At the HSE06 + Boltzmann transport with a constant mean free path level, BaRhIn₂ (Cmcm) (r²SCAN geometry, a < c < b setting) (remark: the same calculation in r2SCAN missed its lab check) shows an ordinary Hall coefficient for B ∥ a and ωcτ ≪ 1 at 295 K (RH < 0 for electrons) of -5.26 ×10⁻¹⁰ m³/C, an ordinary Hall coefficient for B ∥ b and ωcτ ≪ 1 at 295 K (RH < 0 for electrons) of 2.86 ×10⁻¹⁰ m³/C, an initial slope dρ_H/dB of the ordinary Hall resistivity at 295 K for B ∥ c (negative if electron-like) of 3.04 ×10⁻¹⁰ m³/C and an orientationally averaged weak-field ordinary Hall coefficient at 295 K of 0.217 ×10⁻¹⁰ m³/C.
At the r2SCAN+SOC + Boltzmann transport with a constant relaxation time level, MoAl₅ (P6₃22) (r2SCAN-relaxed structure) (remark: the same calculation in r2SCAN missed its lab check on Hall coefficients for a constant mean free path; a component's sign depends on the scattering that is assumed) shows an ordinary Hall coefficient for B ∥ a and ωcτ ≪ 1 at 295 K (RH < 0 for electrons) of -4.92 ×10⁻¹⁰ m³/C, an initial slope dρ_H/dB of the ordinary Hall resistivity at 295 K for B ∥ c (negative if electron-like) of -1.90 ×10⁻¹⁰ m³/C and an orientationally averaged weak-field ordinary Hall coefficient at 295 K of -3.91 ×10⁻¹⁰ m³/C.
According to PBEsol + Boltzmann transport with a constant mean free path, fluorite-type PtGa₂ (Fm3̄m) (r2SCAN-relaxed structure) (remark: the same calculation in r2SCAN missed its lab check) has an ordinary RH at 295 K (low-field limit, negative if electron-like) of 0.512 ×10⁻¹⁰ m³/C.
According to r2SCAN+SOC + Boltzmann transport with a constant mean free path, full-Heusler Ni₂TiSn (r2SCAN-relaxed structure) (remark: the same calculation in r2SCAN missed its lab check; the lattice has imaginary phonons at 295 K in one or more functionals) has an ordinary RH at 295 K (low-field limit, negative if electron-like) of 3.01 ×10⁻¹⁰ m³/C.